Crystal; Case; Method; Remark; Result
hydroxylated (101) face of α-cristobalite (SiO2) bearing 4.9 Q³ silanols per nm²; etch step (*O)3Si(SH) + HF(g) → (*O)3SiF + H2S(g) (HF replacing SH), 1.63 nm² surface cell; RPBE//r²SCAN+rVV10; not checked against measurements; "adsorption energy before reaction (negative if bound) -0.34 eV; reaction energy (from the separated reactants to the separated products) -0.87 eV; reaction energy (from the separated reactants to the separated products, at the best site found) -0.95 eV; reaction energy (from the separated reactants to the adsorbed products, before desorption) -0.86 eV; desorption energy of the gaseous product -0.02 eV"
NH2/H-terminated Si(100)-(2×1) (one of each per dimer, all NH2 on the same side of the dimer row); reaction N-H* + AlMe2(OiPr) → N-AlMe(OiPr)* + CH4 (first ligand exchange), 1.18 nm² supercell; HSE06-D3(BJ)//r²SCAN+rVV10 with a ωB97M-V cluster correction; not checked against measurements; "adsorption energy before reaction (negative if bound) -1.63 eV; reaction energy (from the separated reactants to the separated products) -1.44 eV; reaction energy (from the separated reactants to the adsorbed products, before desorption) -1.67 eV; desorption energy of the gaseous product 0.22 eV"